Calculated properties

ruthenium [P6₃/mmc, hexagonal], Sn replacing Ru at the I_2 fault, (0001) plane,; PBEsol on r²SCAN geometries (remark: not checked against measurements; the reference site may not be converged); segregation energy at the site closest to the fault plane (negative = bound) -0.796 eV